Calculated properties

Calculations on amorphous B60H33C7 at 1.481 g/cm³ with r2SCAN+rVV10 (remark: a learned potential made the glass; the alloy has partly unmixed) yield a harmonic specific heat at 100 K of 0.293 J g⁻¹ K⁻¹, a harmonic specific heat at 150 K of 0.536 J g⁻¹ K⁻¹, a harmonic specific heat at 200 K of 0.815 J g⁻¹ K⁻¹, a harmonic specific heat at 250 K of 1.10 J g⁻¹ K⁻¹, a harmonic specific heat at 300 K of 1.35 J g⁻¹ K⁻¹ and a harmonic specific heat at 400 K of 1.77 J g⁻¹ K⁻¹.

Calculations on melt-quenched amorphous Fe₀.₃Co₀.₂₇Cr₀.₂₇Nb₀.₁₆ with r2SCAN (remark: a learned potential made the glass; some cells are partly ordered) yield a harmonic specific heat at 500 K of 0.393 J g⁻¹ K⁻¹ and a harmonic specific heat at 600 K of 0.396 J g⁻¹ K⁻¹.

With r2SCAN, we obtain for melt-quenched amorphous Co₀.₅₇Fe₀.₂₈B₀.₀₈Zr₀.₀₇ (remark: a learned potential made the glass) a harmonic specific heat at 100 K of 0.233 J g⁻¹ K⁻¹, a harmonic specific heat at 150 K of 0.315 J g⁻¹ K⁻¹, a harmonic specific heat at 200 K of 0.359 J g⁻¹ K⁻¹, a harmonic specific heat at 250 K of 0.384 J g⁻¹ K⁻¹, a harmonic specific heat at 300 K of 0.399 J g⁻¹ K⁻¹ and a harmonic specific heat at 400 K of 0.416 J g⁻¹ K⁻¹.

Calculations on glassy Lu₀.₃₇Hf₀.₃₄Ti₀.₂₉O₁.₈₁ with r2SCAN+rVV10 (remark: a learned potential made the glass) yield a harmonic specific heat at 500 K of 0.373 J g⁻¹ K⁻¹ and a harmonic specific heat at 600 K of 0.385 J g⁻¹ K⁻¹.

Calculations on glassy Si₀.₄₈B₀.₁₈Zn₀.₁₈K₀.₁₆O₁.₄₉ with r2SCAN+rVV10 (remark: a learned potential made the glass; the cells have voids) yield a harmonic specific heat at 500 K of 0.870 J g⁻¹ K⁻¹ and a harmonic specific heat at 600 K of 0.921 J g⁻¹ K⁻¹.

Calculations on glassy Si₀.₈₄Al₀.₁B₀.₀₆O₁.₉₂ with r2SCAN+rVV10 (remark: a learned potential made the glass) yield a harmonic specific heat at 500 K of 0.984 J g⁻¹ K⁻¹ and a harmonic specific heat at 600 K of 1.05 J g⁻¹ K⁻¹.

Calculations on melt-quenched amorphous Fe₀.₆₃Co₀.₁₉B₀.₁₈ with r2SCAN (remark: a learned potential made the glass) yield a harmonic specific heat at 100 K of 0.232 J g⁻¹ K⁻¹, a harmonic specific heat at 150 K of 0.331 J g⁻¹ K⁻¹, a harmonic specific heat at 200 K of 0.390 J g⁻¹ K⁻¹, a harmonic specific heat at 250 K of 0.426 J g⁻¹ K⁻¹, a harmonic specific heat at 300 K of 0.450 J g⁻¹ K⁻¹ and a harmonic specific heat at 400 K of 0.476 J g⁻¹ K⁻¹.

With r2SCAN, we obtain for melt-quenched amorphous W₀.₅B₀.₃₈Nb₀.₁₂ (remark: a learned potential made the glass) a harmonic specific heat at 500 K of 0.213 J g⁻¹ K⁻¹ and a harmonic specific heat at 600 K of 0.219 J g⁻¹ K⁻¹.

Calculations on glassy silicon-carbon-hydrogen (73 at.% Si, 14 at.% C and 13 at.% H, ρ = 2.281 g/cm³) with r2SCAN+rVV10 (remark: a learned potential made the glass) yield a harmonic specific heat at 100 K of 0.272 J g⁻¹ K⁻¹, a harmonic specific heat at 150 K of 0.448 J g⁻¹ K⁻¹, a harmonic specific heat at 200 K of 0.590 J g⁻¹ K⁻¹, a harmonic specific heat at 250 K of 0.697 J g⁻¹ K⁻¹, a harmonic specific heat at 300 K of 0.776 J g⁻¹ K⁻¹ and a harmonic specific heat at 400 K of 0.880 J g⁻¹ K⁻¹.

With r2SCAN, we obtain for amorphous Fe86Hf8C6 (remark: a learned potential made the glass) a harmonic specific heat at 500 K of 0.382 J g⁻¹ K⁻¹ and a harmonic specific heat at 600 K of 0.386 J g⁻¹ K⁻¹.

With r2SCAN+rVV10, we obtain for amorphous Si51B27Na22 oxide (remark: a learned potential made the glass) a harmonic specific heat at 100 K of 0.332 J g⁻¹ K⁻¹, a harmonic specific heat at 150 K of 0.487 J g⁻¹ K⁻¹, a harmonic specific heat at 200 K of 0.616 J g⁻¹ K⁻¹, a harmonic specific heat at 250 K of 0.723 J g⁻¹ K⁻¹, a harmonic specific heat at 300 K of 0.814 J g⁻¹ K⁻¹ and a harmonic specific heat at 400 K of 0.955 J g⁻¹ K⁻¹.

Calculations on amorphous B44Si39Ge17 oxide with r2SCAN+rVV10 (remark: a learned potential made the glass; the cells have voids) yield a harmonic specific heat at 500 K of 0.932 J g⁻¹ K⁻¹ and a harmonic specific heat at 600 K of 0.999 J g⁻¹ K⁻¹.